rev-vdW-DF2 run on RbGeSbBr6 in P312, No. 149, (11-20) facet, 10.8 Å thick layer finished: ionization energy = 6.4 eV
r2SCAN run on BaAg2SiS2Te2 in C2, No. 5, (100) facet, 14.2 Å thick layer (remark: doubtful: the cells may differ in a second way, such as a distortion that only some of them made, so their differences needn't come from the stated change) finished: ionization energy = 5.3 eV
LDA run on Ba4SSe3 in R-3m, No. 166, (11-20) facet, 4.6 Å thick layer finished: ionization energy = 4.2 eV
LDA+U run on ScTiTaO6 in P42nm, (100) surface, 9.4 Å film finished: ionization energy = 7.7 eV
r2SCAN run on inverse perovskite Sr3GeO in Pnma, No. 62, (100) facet, 10.6 Å thick layer finished: ionization energy = 1.9 eV
TM run on ScSb5Se6Te3 in Cm, No. 8, 2D sheet, number of layers: 1 (remark: doubtful) finished: ionization energy = 4.7 eV
r2SCAN run on sodium cadmium arsenide (NaCdAs) in Pnma, No. 62, (001) facet, 8.0 Å thick layer finished: ionization energy = 3.2 eV
rev-vdW-DF2 run on YbH2O2Cl in P21/m, (010) surface, 7.0 Å film (remark: 4f levels left out) finished: ionization energy = 7.5 eV
HSE03+SOC run on sodium thallium bromide (Na3Tl2Br5) in C2/m, No. 12, (100) facet, 18.9 Å thick layer finished: ionization energy = 6.6 eV
HSE06 run on WMoSSe3, sheet (remark: doubtful) finished: ionization energy = 6.0 eV
HSE06 run on K2AgCoH6 in P-3m1, (11-20) surface, 8.4 Å film finished: ionization energy = 4.9 eV
HISS run on indium aluminum phosphide (InAl2P3) in Cc, No. 9, (010) facet, 5.9 Å thick layer finished: ionization energy = 6.1 eV